Relaxed structures from a DFT study of these cases:
- an O vacancy with added H near the interface of HfO2/SiO2 on Si(001) (model 2)
- an O vacancy near the interface of HfO2/SiO2 on Si(001) (model 2)

They can include metastable forms and reference structures, such as a clean host or a free molecule. Learned potentials proposed many of the starting structures, and made any amorphous part.

A periodic cell (H5Hf33O130Si122, net moment 1 μB), relaxed in HSE06:
290
Lattice="10.8885 0 0 0 10.8885 0 -0.2638 -0.329 39.0348" pbc="T T T"
O 7.945 7.951 0.213
O 2.721 8.043 0.288
O 2.663 2.55 0.371
Si 1.634 6.868 0.614
Si 9.01 9.145 0.567
Si 1.572 1.396 0.733
Si 7.348 1.598 0.656
Si 8.96 3.406 0.745
Si 6.829 6.85 0.685
Si 3.744 3.686 0.806
Si 3.832 9.159 0.753
Si 10.759 7.993 1.749
Si 5.455 2.49 1.864
Si 8.012 5.207 1.921
Si 10.764 2.494 1.963
Si 2.658 10.698 2.044
Si 2.607 5.28 2.074
Si 5.356 7.999 2.088
Si 8.08 10.724 2.051
Si 9.449 6.604 3.208
Si 4.081 1.171 3.315
Si 1.196 3.906 3.345
Si 6.682 3.883 3.33
Si 1.205 9.307 3.267
Si 9.51 1.111 3.393
Si 4.011 6.595 3.409
Si 6.686 9.399 3.405
Si 2.65 2.538 4.634
Si 8.098 7.965 4.631
Si 8.085 2.515 4.66
Si 5.349 5.213 4.732
Si 10.748 5.275 4.68
Si 2.589 7.973 4.661
Si 10.828 10.639 4.731
Si 5.332 10.718 4.765
Si 1.314 1.154 6.017
Si 9.414 3.888 6.038
Si 1.25 6.611 6.033
Si 6.733 6.605 6.018
Si 6.728 1.185 6.061
Si 3.972 3.872 6.069
Si 3.945 9.323 6.051
Si 9.432 9.299 6.058
Si 5.364 2.53 7.419
Si 10.813 2.513 7.356
Si 8.062 5.246 7.4
Si 2.609 5.253 7.397
Si 5.338 7.948 7.369
Si 10.794 7.948 7.414
Si 2.619 10.688 7.419
Si 8.066 10.681 7.397
Si 4.004 1.15 8.748
Si 9.443 1.164 8.731
Si 1.258 3.877 8.741
Si 6.698 9.3 8.735
Si 6.716 3.902 8.786
Si 3.979 6.606 8.763
Si 9.425 6.59 8.759
Si 1.252 9.32 8.774
Si 2.646 2.525 10.075
Si 8.124 2.548 10.114
Si 10.767 5.215 10.103
Si 5.336 5.252 10.135
Si 8.059 7.946 10.107
Si 2.625 7.971 10.138
Si 5.348 10.659 10.087
Si 10.738 10.656 10.105
Si 6.751 1.131 11.379
Si 1.244 1.157 11.361
Si 1.215 6.583 11.443
Si 3.997 3.858 11.478
Si 6.716 6.602 11.495
Si 4.004 9.336 11.498
Si 9.378 9.299 11.506
Si 9.458 3.901 11.553
Si 5.431 2.455 12.748
Si 2.563 10.732 12.741
Si 0.001 2.486 12.814
Si 2.581 5.231 12.776
Si 10.725 7.899 12.842
Si 8.014 10.7 12.84
Si 8.037 5.25 12.917
Si 5.404 7.995 12.862
Si 9.473 1.142 14.118
Si 3.95 1.206 14.061
Si 3.986 6.577 14.076
Si 1.239 9.319 14.073
Si 1.351 3.825 14.235
Si 6.713 3.77 14.229
Si 9.342 6.638 14.346
Si 6.647 9.431 14.321
Si 4.936 4.845 15.296
Si 2.775 8.113 15.339
Si 3.362 3.071 15.392
Si 10.529 4.895 15.416
Si 10.628 10.484 15.427
Si 8.359 2.622 15.541
Si 4.835 10.487 15.512
Si 8.272 8.389 15.676
O 9.41 3.815 15.918
O 3.84 9.237 15.869
O 9.507 9.413 15.988
H 0.389 0.22 16.613
O 2.038 7.405 16.601
H 5.23 5.192 16.715
O 0.384 5.298 16.794
O 4.968 0.357 16.954
O 8.031 1.872 16.954
O 3.723 2.668 16.969
O 7.585 8.181 17.164
Si 1.168 6.456 17.554
Si 4.569 1.633 17.877
O 0.028 7.35 18.25
Si 7.511 1.334 18.391
O 7.483 10.597 18.362
O 6.016 1.985 18.557
O 2.134 5.646 18.571
Si 7.574 9 18.572
O 3.531 1.463 19.135
O 3.901 7.443 19.082
O 8.904 8.605 19.409
O 4.191 9.965 19.41
H 10.146 3.871 19.485
O 6.331 8.474 19.489
O 8.502 1.784 19.595
Si 10.347 7.897 19.649
Si 3.085 6.202 19.738
Si 4.768 8.539 19.886
Si 3.633 0.321 20.244
O 4.199 5.18 20.259
O 0.568 8.782 20.345
O 10.084 3.692 20.426
O 9.974 6.591 20.607
Si 9.463 2.196 20.846
O 6.805 5.789 20.772
O 2.219 -0.119 20.955
O 10.699 1.123 21.006
O 2.114 6.666 20.962
Si 5.436 5.118 21.294
O 4.29 8.405 21.444
O 4.583 0.681 21.482
O 5.587 3.567 21.673
O 6.988 10.456 21.716
Hf 8.27 6.662 21.756
Hf 1.99 8.565 21.758
Si 1.013 0.559 21.929
Hf 0.4 5.405 21.944
O 8.723 2.34 22.257
O 9.119 8.635 22.253
Si 5.697 0.208 22.513
O 6.844 7.952 22.659
Si 7.715 9.353 22.674
O 0.673 10.057 22.719
O 5.106 5.761 22.805
O 1.692 1.594 22.906
O 0.053 3.675 22.89
O 9.123 5.392 22.892
O 0.621 7.43 23.006
O 2.088 5.092 23.215
O 6.078 1.483 23.447
Hf 5.424 3.522 23.61
Hf 4.949 7.726 23.641
O 2.956 8.222 23.559
O 5.412 9.976 23.678
Hf 9.174 3.415 23.895
Hf 1.631 3.223 24.081
Hf 10.374 8.908 24.053
O 8.151 10.078 24.054
O 3.687 2.812 24.302
O 7.21 3.966 24.269
Hf 1.981 6.631 24.547
O 8.957 7.765 24.996
Hf 6.721 0.413 25.215
O -0.121 2.48 25.16
O 3.845 6.575 25.209
O 8.284 1.892 25.274
O 6.17 7.52 25.302
O 0.627 5.267 25.355
O 0.091 10.295 25.43
O 0.649 7.868 25.648
O 5.231 4.376 25.855
O 9.099 4.503 25.904
O 5.83 1.965 26.11
O 2.055 3.376 26.113
Hf 9.956 6.365 26.129
Hf 9.823 0.873 26.27
Hf 3.927 2.755 26.4
Hf 7.188 3.596 26.377
O 5.748 10.056 26.444
Hf 7.507 8.582 26.46
O 8.248 10.504 26.525
Hf 5.193 6.292 26.775
Hf 0.241 3.744 27.008
O 3.346 0.982 27.249
O 3.102 8.803 27.234
Hf 1.207 9.456 27.185
O 6.865 5.232 27.526
O 8.964 7.571 27.498
O 9.755 2.356 27.665
O 6.277 7.781 27.848
O 0.068 0.088 27.884
O -0.185 5.564 27.864
Hf 4.508 10.131 28.121
O 7.241 2.797 28.294
O 3.88 3.505 28.314
O 3.837 6.21 28.259
O 1.129 2.742 28.514
O 0.751 8.023 28.488
O 6.479 10.124 29.074
Hf 2.901 1.896 29.16
O 2.32 10.057 29.196
Hf 9.93 7.127 29.305
Hf 2.729 7.73 29.277
O 4.621 0.846 29.412
Hf 10.518 1.402 29.438
Hf 7.178 4.495 29.512
O 8.625 0.779 29.647
Hf 6.615 1.279 29.567
O 4.466 8.63 29.64
O 8.879 5.45 29.762
Hf 6.411 8.138 29.882
Hf 4.137 4.789 30.005
O 5.942 6.034 29.984
O 8.55 8.433 30.09
O 5.661 3.207 30.256
O 1.506 1.266 30.481
O 2.725 6.054 30.528
O 2.907 3.28 30.804
O 10.507 10.497 30.806
O 10.503 2.86 31.033
O -0.161 6.441 31.015
O 1.82 8.239 31.099
Hf 1.635 10.209 31.184
Hf 8.53 10.325 31.251
O 7.855 3.802 31.36
O 7.013 1.114 31.506
Hf 9.701 4.719 31.579
O 6.779 9.199 31.677
Hf 1.389 2.736 32.015
O 4.958 4.76 32.134
O 3.377 10.407 32.067
Hf 6.147 2.883 32.31
Hf 1.554 6.537 32.259
O 0.805 4.588 32.486
O 5.372 7.44 32.616
O 1.142 0.765 32.91
O 4.689 1.634 32.876
Si 6.181 8.754 33.129
Si 4.747 6.019 33.165
O 8.859 10.344 33.228
Si 4.195 0.164 33.283
O 9.009 5.365 33.296
O 3.183 6.241 33.369
O 0.584 7.589 33.618
O 5.311 9.964 33.749
O 6.565 3.335 34.176
O 7.397 8.441 34.16
Si 1.676 0.94 34.429
O 1.588 2.63 34.397
O 5.615 5.772 34.493
O 3.164 0.371 34.561
Si 8.55 9.534 34.595
Si 9.239 5.142 34.864
O 10.187 3.814 35.026
Si 0.031 7.637 35.113
Si 6.395 4.547 35.202
O 9.909 8.9 35.226
Si 0.796 3.564 35.545
O 10.025 6.362 35.539
O 0.761 0.402 35.633
O 7.872 4.975 35.697
O 1.623 4.9 35.785
O 7.904 10.386 35.833
O 1.318 7.537 36.135
O 5.477 4.254 36.498
Si 1.919 6.162 36.77
O 0.727 2.653 36.877
Si 0.238 1.111 37.003
O 3.534 6.165 36.965
O 9.53 1.049 37.118
Si 8.35 -0.046 37.311
Si 4.678 5.166 37.557
O 7.125 0.654 38.136
O 1.134 5.87 38.174
O 8.976 9.615 38.191
O 0.871 0.435 38.32
H 9.066 3.462 38.394
O 5.751 6.032 38.4
O 3.946 4.084 38.484
H 4.194 9.418 38.576

A periodic cell (H5Hf33O130Si122, charge -1), relaxed in HSE06:
290
Lattice="10.8885 0 0 0 10.8885 0 -0.2638 -0.329 39.0348" pbc="T T T"
O 7.952 7.966 0.23
O 2.726 8.062 0.314
O 2.674 2.566 0.389
Si 1.639 6.886 0.63
Si 9.014 9.163 0.575
Si 1.579 1.412 0.736
Si 7.355 1.615 0.667
Si 6.832 6.866 0.691
Si 8.967 3.423 0.753
Si 3.75 3.707 0.818
Si 3.84 9.177 0.767
Si 10.764 8.012 1.76
Si 5.462 2.51 1.874
Si 8.018 5.224 1.928
Si 10.771 2.51 1.969
Si 2.613 5.297 2.09
Si 5.365 8.014 2.1
Si 2.665 10.717 2.054
Si 8.087 10.741 2.062
Si 9.454 6.62 3.216
Si 4.089 1.189 3.324
Si 6.691 3.899 3.34
Si 1.213 9.324 3.276
Si 9.519 1.127 3.401
Si 1.203 3.919 3.355
Si 4.019 6.61 3.42
Si 6.694 9.414 3.416
Si 2.659 2.553 4.644
Si 8.106 7.98 4.642
Si 8.095 2.531 4.668
Si 5.358 5.228 4.742
Si 10.754 5.289 4.687
Si 2.596 7.989 4.671
Si 10.837 10.655 4.741
Si 5.34 10.733 4.773
Si 1.324 1.168 6.027
Si 9.423 3.902 6.046
Si 1.258 6.623 6.04
Si 6.742 6.62 6.029
Si 6.738 1.199 6.068
Si 3.982 3.886 6.078
Si 3.954 9.337 6.059
Si 9.442 9.313 6.067
Si 5.374 2.543 7.426
Si 10.823 2.528 7.364
Si 2.618 5.267 7.405
Si 8.072 5.26 7.408
Si 5.346 7.963 7.378
Si 10.802 7.96 7.421
Si 2.629 10.7 7.428
Si 8.076 10.696 7.405
Si 9.454 1.178 8.738
Si 6.708 9.314 8.743
Si 4.015 1.162 8.755
Si 1.268 3.89 8.75
Si 6.728 3.913 8.791
Si 3.988 6.618 8.771
Si 9.434 6.603 8.769
Si 1.264 9.328 8.78
Si 2.658 2.537 10.081
Si 8.137 2.562 10.122
Si 10.778 5.229 10.112
Si 5.348 5.262 10.137
Si 2.634 7.981 10.149
Si 8.066 7.959 10.116
Si 5.358 10.671 10.096
Si 10.751 10.665 10.105
Si 6.764 1.145 11.385
Si 1.259 1.16 11.361
Si 4.012 3.87 11.482
Si 1.225 6.593 11.458
Si 6.722 6.61 11.501
Si 4.016 9.345 11.507
Si 9.392 9.313 11.507
Si 9.471 3.914 11.563
Si 0.017 2.487 12.809
Si 5.446 2.47 12.754
Si 2.595 5.233 12.785
Si 2.58 10.743 12.75
Si 8.03 10.714 12.84
Si 8.047 5.268 12.924
Si 10.732 7.915 12.852
Si 5.407 7.996 12.873
Si 3.973 1.213 14.069
Si 9.484 1.158 14.12
Si 3.982 6.586 14.097
Si 1.252 9.332 14.08
Si 1.374 3.81 14.231
Si 6.727 3.786 14.235
Si 6.667 9.435 14.31
Si 9.345 6.66 14.356
Si 4.949 4.857 15.306
Si 3.399 3.066 15.418
Si 10.553 4.908 15.38
Si 2.776 8.13 15.367
Si 10.644 10.504 15.431
Si 8.38 2.645 15.548
Si 4.872 10.488 15.508
Si 8.276 8.421 15.701
O 3.865 9.248 15.848
O 9.426 3.846 15.891
O 9.528 9.429 15.983
H 0.407 0.244 16.61
H 5.253 5.21 16.72
O 0.48 5.325 16.696
O 2.041 7.483 16.655
O 8.046 1.889 16.941
O 5.041 0.327 16.952
O 3.826 2.645 16.968
O 7.561 8.275 17.176
Si 1.185 6.458 17.557
Si 4.642 1.592 17.896
O -0.011 7.275 18.248
Si 7.631 1.405 18.442
O 7.62 10.664 18.447
O 2.161 5.629 18.534
O 6.08 1.924 18.592
Si 7.59 9.061 18.615
O 3.572 1.427 19.117
H 6.23 4.196 19.058
O 3.964 7.366 19.122
O 8.915 8.6 19.403
O 4.159 9.923 19.401
O 8.662 1.997 19.539
O 6.335 8.541 19.515
Si 10.333 7.859 19.648
Si 3.115 6.122 19.738
Si 4.763 8.519 19.918
Si 3.637 0.29 20.248
O 4.183 5.036 20.193
O 0.589 8.729 20.304
Si 5.773 4.653 20.366
O 10.457 3.807 20.565
O 9.911 6.595 20.623
O 6.803 5.863 20.746
Si 9.661 2.396 20.812
O 2.057 6.529 20.923
O 2.225 -0.138 20.954
O -0.134 1.16 21.003
O 4.588 0.694 21.465
O 5.751 3.568 21.547
O 4.224 8.397 21.453
O 6.987 10.521 21.732
Hf 8.203 6.708 21.789
Hf 1.964 8.476 21.755
Si 1.028 0.537 21.933
Hf 0.224 5.247 21.863
O 8.772 2.442 22.168
O 9.068 8.668 22.242
Si 5.706 0.309 22.538
O 6.8 8.005 22.687
Si 7.674 9.405 22.695
O 0.675 10.015 22.697
O 1.693 1.57 22.935
O 9.185 5.421 22.852
O 0.544 7.364 22.987
O -0.01 3.692 23.061
O 1.993 5.046 23.156
O 5.071 5.828 23.156
Hf 5.375 3.885 23.446
O 6.074 1.565 23.474
O 2.901 8.166 23.555
Hf 4.92 7.692 23.684
O 5.43 10.069 23.703
Hf 9.083 3.346 23.911
Hf 10.339 8.884 24.035
Hf 1.629 3.197 24.109
O 8.149 10.091 24.084
O 3.727 2.987 24.262
O 7.165 4.02 24.266
Hf 1.943 6.576 24.521
O 8.922 7.74 24.981
Hf 6.651 0.443 25.201
O -0.149 2.425 25.199
O 8.245 1.899 25.273
O 0.62 5.24 25.39
O 3.712 6.613 25.381
O 6.129 7.529 25.353
O 0.048 10.263 25.428
O 0.619 7.842 25.631
O 5.225 4.419 25.938
O 9.077 4.492 25.903
O 2.032 3.307 26.125
Hf 9.932 6.355 26.133
O 5.827 1.955 26.228
Hf 9.789 0.853 26.277
Hf 3.955 2.806 26.357
Hf 7.149 3.62 26.385
Hf 7.49 8.603 26.457
O 5.706 10.059 26.454
O 8.199 10.52 26.545
Hf 5.163 6.324 26.813
Hf 0.205 3.722 26.997
Hf 1.167 9.423 27.162
O 3.346 1.022 27.261
O 3.073 8.854 27.25
O 8.977 7.607 27.491
O 6.88 5.261 27.556
O 9.731 2.332 27.677
O 0.058 0.072 27.884
O 10.652 5.552 27.873
O 6.293 7.803 27.875
Hf 4.483 10.181 28.117
O 7.249 2.835 28.324
O 3.866 3.556 28.3
O 3.828 6.254 28.328
O 1.095 2.767 28.53
O 0.747 8.006 28.496
Hf 2.899 1.956 29.129
O 6.469 10.165 29.09
O 2.3 10.044 29.239
Hf 9.918 7.133 29.301
Hf 2.715 7.78 29.315
O 4.6 0.884 29.438
Hf 10.518 1.407 29.434
Hf 7.166 4.528 29.52
Hf 6.6 1.309 29.569
O 8.617 0.801 29.672
O 4.463 8.673 29.652
O 8.865 5.475 29.796
Hf 6.4 8.176 29.881
Hf 4.128 4.84 30.008
O 5.937 6.074 30.014
O 8.551 8.463 30.096
O 5.641 3.252 30.268
O 1.518 1.292 30.475
O 2.73 6.101 30.582
O 2.89 3.333 30.797
O 10.504 10.524 30.828
O 10.498 2.882 31.034
O -0.164 6.45 31.023
O 1.789 8.267 31.141
Hf 1.636 10.239 31.192
Hf 8.526 10.34 31.246
O 7.841 3.827 31.39
O 6.984 1.145 31.514
Hf 9.689 4.733 31.592
O 6.776 9.21 31.7
Hf 1.387 2.764 31.999
O 3.37 10.413 32.104
O 4.945 4.797 32.162
Hf 6.129 2.913 32.308
Hf 1.538 6.553 32.277
O 0.791 4.602 32.511
O 5.332 7.482 32.674
O 1.145 0.811 32.922
O 4.658 1.673 32.893
Si 4.721 6.047 33.196
Si 6.168 8.787 33.15
O 8.856 10.364 33.24
Si 4.189 0.196 33.301
O 9.011 5.386 33.323
O 3.156 6.254 33.418
O 0.561 7.598 33.648
O 5.323 10.016 33.774
O 6.554 3.351 34.189
O 7.383 8.467 34.188
Si 1.678 0.975 34.438
O 1.594 2.66 34.434
O 5.595 5.792 34.525
O 3.16 0.397 34.589
Si 8.543 9.557 34.6
Si 9.23 5.161 34.887
O 10.178 3.834 35.068
Si 0.011 7.654 35.136
Si 6.385 4.563 35.208
O 9.892 8.92 35.256
O 0.752 0.432 35.642
Si 0.793 3.585 35.566
O 10.01 6.379 35.581
O 7.859 4.991 35.718
O 1.619 4.921 35.813
O 7.906 10.419 35.845
O 1.301 7.562 36.166
O 5.474 4.268 36.518
Si 1.912 6.188 36.783
O 0.727 2.678 36.907
Si 0.242 1.135 37.012
O 3.529 6.193 36.988
O 9.535 1.072 37.155
Si 8.353 -0.025 37.319
Si 4.676 5.189 37.562
O 7.127 0.669 38.154
O 1.137 5.889 38.197
O 8.976 9.633 38.204
O 0.881 0.451 38.328
H 9.072 3.483 38.403
O 5.75 6.056 38.411
O 3.948 4.114 38.505
H 4.202 9.432 38.589

A periodic cell (H4Hf33O130Si122), relaxed in r2SCAN:
289
Lattice="10.8885 0 0 0 10.8885 0 -0.2638 -0.329 39.0348" pbc="T T T"
O 7.945 7.987 0.19
O 2.658 2.574 0.348
O 2.735 8.065 0.25
Si 7.348 1.63 0.632
Si 1.645 6.89 0.589
Si 9.016 9.177 0.552
Si 1.568 1.421 0.73
Si 8.966 3.44 0.715
Si 6.833 6.881 0.671
Si 3.838 9.188 0.732
Si 3.737 3.713 0.794
Si 10.769 8.022 1.728
Si 5.456 2.524 1.848
Si 8.02 5.238 1.903
Si 10.763 2.53 1.951
Si 2.664 10.725 2.033
Si 8.084 10.759 2.035
Si 2.61 5.311 2.065
Si 5.361 8.031 2.074
Si 9.454 6.638 3.195
Si 4.084 1.205 3.306
Si 1.197 3.94 3.338
Si 6.686 3.917 3.318
Si 1.211 9.337 3.256
Si 9.51 1.148 3.384
Si 4.014 6.63 3.398
Si 6.691 9.434 3.393
Si 2.654 2.574 4.63
Si 8.105 8.003 4.624
Si 8.088 2.553 4.657
Si 5.356 5.251 4.725
Si 10.752 5.312 4.675
Si 2.595 8.008 4.658
Si 10.833 10.676 4.722
Si 5.339 10.754 4.758
Si 1.317 1.192 6.016
Si 9.418 3.927 6.036
Si 1.256 6.647 6.032
Si 6.739 6.644 6.016
Si 3.952 9.361 6.049
Si 6.733 1.223 6.061
Si 3.978 3.911 6.065
Si 9.438 9.338 6.054
Si 5.37 2.571 7.42
Si 10.818 2.554 7.36
Si 2.616 5.293 7.401
Si 8.069 5.287 7.401
Si 5.345 7.99 7.373
Si 10.801 7.989 7.414
Si 2.626 10.728 7.421
Si 8.075 10.723 7.401
Si 9.45 1.207 8.74
Si 1.264 3.919 8.748
Si 6.706 9.344 8.743
Si 4.01 1.193 8.752
Si 6.722 3.946 8.789
Si 3.985 6.649 8.771
Si 9.432 6.632 8.764
Si 1.26 9.36 8.777
Si 2.654 2.569 10.084
Si 8.13 2.595 10.125
Si 5.345 5.297 10.143
Si 10.776 5.263 10.115
Si 8.069 7.99 10.117
Si 5.356 10.706 10.098
Si 10.751 10.698 10.112
Si 2.632 8.017 10.152
Si 1.259 1.194 11.372
Si 6.755 1.182 11.395
Si 4.005 3.907 11.489
Si 1.222 6.631 11.464
Si 6.723 6.648 11.508
Si 9.391 9.344 11.516
Si 4.013 9.385 11.514
Si 9.465 3.95 11.567
Si 2.58 -0.106 12.773
Si 0.013 2.528 12.816
Si 5.433 2.505 12.769
Si 2.595 5.28 12.797
Si 8.028 10.75 12.847
Si 8.041 5.303 12.937
Si 5.414 8.045 12.881
Si 10.734 7.952 12.87
Si 9.484 1.192 14.126
Si 3.96 1.263 14.105
Si 3.996 6.635 14.105
Si 1.253 9.37 14.107
Si 1.361 3.861 14.241
Si 6.715 3.821 14.251
Si 6.658 9.494 14.334
Si 9.337 6.7 14.374
Si 4.949 4.908 15.333
Si 3.378 3.129 15.442
Si 10.528 4.936 15.396
Si 2.8 8.178 15.38
Si 10.643 10.549 15.453
Si 8.364 2.665 15.551
Si 4.867 10.553 15.558
Si 8.273 8.474 15.71
O 9.411 3.864 15.92
O 3.864 9.304 15.921
O 9.522 9.483 16.034
H 0.407 0.299 16.63
O 0.435 5.338 16.739
O 2.078 7.471 16.656
H 5.252 5.258 16.751
O 5.044 0.411 17.008
O 8.035 1.892 16.951
O 3.783 2.724 17.013
O 7.552 8.327 17.195
Si 1.179 6.482 17.542
Si 4.636 1.696 17.927
O 0.009 7.362 18.222
Si 7.594 1.464 18.454
O 7.549 10.715 18.522
O 6.073 2.078 18.62
O 2.127 5.643 18.561
Si 7.57 9.104 18.628
O 3.883 7.452 19.107
O 3.578 1.5 19.17
O 8.893 8.623 19.439
O 4.177 9.977 19.434
O 6.327 8.528 19.529
O 8.64 2.034 19.559
Si 10.339 7.908 19.623
Si 3.066 6.199 19.735
Si 4.755 8.553 19.908
Si 3.63 0.342 20.266
O 4.175 5.176 20.273
O 0.573 8.783 20.319
O 10.46 3.811 20.587
O 9.955 6.602 20.577
Si 9.641 2.403 20.818
O 6.783 5.802 20.789
O 2.017 6.578 20.943
O 2.219 -0.114 20.973
O 10.725 1.157 21.008
Si 5.415 5.121 21.309
O 4.571 0.705 21.515
O 4.256 8.38 21.462
O 5.568 3.569 21.694
Hf 8.259 6.713 21.721
O 6.979 10.481 21.737
Hf 0.246 5.252 21.84
Hf 1.948 8.522 21.754
Si 1.006 0.554 21.941
O 8.77 2.452 22.197
O 9.11 8.654 22.247
Si 5.69 0.235 22.538
O 6.826 7.971 22.661
Si 7.709 9.371 22.682
O 0.665 10.031 22.717
O 9.197 5.451 22.833
O 5.078 5.769 22.819
O 1.658 1.598 22.942
O 0.567 7.373 22.998
O 0 3.726 23.083
O 2.043 5.035 23.146
O 6.091 1.504 23.477
Hf 5.41 3.532 23.633
Hf 4.921 7.732 23.644
O 2.918 8.211 23.56
O 5.392 9.998 23.703
Hf 9.12 3.335 23.937
Hf 1.625 3.207 24.142
Hf 10.368 8.877 24.062
O 8.142 10.07 24.079
O 3.687 2.795 24.326
O 7.203 3.997 24.287
Hf 1.957 6.573 24.493
O 8.946 7.735 25.001
Hf 6.697 0.384 25.242
O -0.12 2.419 25.223
O 3.816 6.542 25.194
O 8.274 1.864 25.282
O 6.145 7.515 25.302
O 0.647 5.229 25.366
O 0.082 10.262 25.444
O 0.653 7.834 25.641
O 5.218 4.36 25.871
O 9.097 4.486 25.931
Hf 9.968 6.344 26.14
O 5.836 1.943 26.157
O 2.057 3.351 26.162
Hf 9.817 0.838 26.302
Hf 3.926 2.718 26.429
Hf 7.176 3.596 26.409
Hf 7.497 8.553 26.472
O 5.721 10.028 26.461
O 8.227 10.478 26.557
Hf 5.164 6.279 26.771
Hf 0.229 3.714 27.039
Hf 1.218 9.432 27.182
O 3.335 0.937 27.254
O 3.11 8.753 27.255
O 6.845 5.228 27.544
O 8.953 7.538 27.506
O 9.735 2.329 27.697
O 0.075 0.061 27.903
O -0.171 5.55 27.881
O 6.254 7.762 27.862
Hf 4.507 10.096 28.149
O 7.242 2.787 28.312
O 3.875 3.457 28.337
O 3.827 6.168 28.266
O 1.119 2.72 28.542
O 0.746 8.017 28.496
O 6.473 10.097 29.09
Hf 2.882 1.837 29.175
O 2.332 10.064 29.202
Hf 9.929 7.111 29.314
Hf 2.724 7.688 29.281
O 4.617 0.821 29.435
Hf 10.508 1.376 29.459
Hf 7.17 4.48 29.532
O 8.615 0.751 29.648
Hf 6.608 1.261 29.579
O 4.452 8.593 29.673
O 8.881 5.423 29.758
Hf 6.399 8.102 29.905
Hf 4.126 4.744 30.016
O 5.929 6.013 30.008
O 8.541 8.402 30.098
O 5.655 3.18 30.271
O 1.489 1.238 30.504
O 2.711 6.011 30.536
O 2.904 3.239 30.822
O 10.501 10.452 30.803
O -0.163 6.424 31.02
O 10.488 2.833 31.055
O 1.824 8.209 31.096
Hf 1.632 10.179 31.195
Hf 8.524 10.296 31.249
O 7.849 3.789 31.379
O 7.006 1.093 31.518
Hf 9.698 4.701 31.586
O 6.769 9.189 31.682
Hf 1.382 2.71 32.035
O 4.943 4.731 32.149
O 3.382 10.379 32.067
Hf 6.139 2.86 32.324
Hf 1.551 6.516 32.27
O 0.804 4.57 32.502
O 5.374 7.419 32.602
O 1.127 0.724 32.917
O 4.68 1.615 32.894
Si 6.18 8.732 33.134
Si 4.745 6.003 33.169
O 8.861 10.334 33.221
Si 4.191 0.137 33.293
O 9.005 5.377 33.292
O 3.18 6.238 33.385
O 0.572 7.6 33.6
O 5.31 9.94 33.764
O 6.576 3.325 34.183
O 7.403 8.421 34.161
Si 1.667 0.912 34.434
O 1.592 2.61 34.387
O 5.625 5.768 34.494
O 3.154 0.336 34.568
Si 8.548 9.529 34.594
Si 9.246 5.144 34.861
O 10.194 3.811 35.009
Si 0.035 7.645 35.105
Si 6.406 4.543 35.207
O 9.909 8.905 35.235
Si 0.807 3.566 35.53
O 10.038 6.362 35.537
O 0.747 0.394 35.642
O 7.882 4.977 35.702
O 1.637 4.905 35.755
O 7.896 10.398 35.817
O 1.333 7.549 36.112
O 5.488 4.251 36.504
Si 1.935 6.171 36.743
O 0.741 2.662 36.87
O 3.553 6.186 36.925
Si 0.228 1.126 37.004
O 9.516 1.086 37.1
Si 8.343 -0.021 37.293
Si 4.683 5.185 37.544
O 7.112 0.677 38.113
O 1.153 5.875 38.151
O 8.984 9.645 38.171
O 0.851 0.446 38.324
H 9.077 3.501 38.364
O 5.758 6.058 38.382
O 3.923 4.12 38.468
H 4.204 9.453 38.559
